Y2Co12Si7 in P-6 / r2SCAN / Bader partial charge averaged over Y sites 1.72 e / Bader partial charge averaged over Co sites -0.42 e / Bader partial charge averaged over Si sites 0.22 e